Formula & Space group & Case & Theory & Remark & Density of states N(E) averaged over approximately EF ± 0.2 eV [states/eV per atom] \\
\hline
HfZrC2 & P4/mmm & (110) surface, 4.6 Å film & GGA-PBEsol & doubtful & 0.079 \\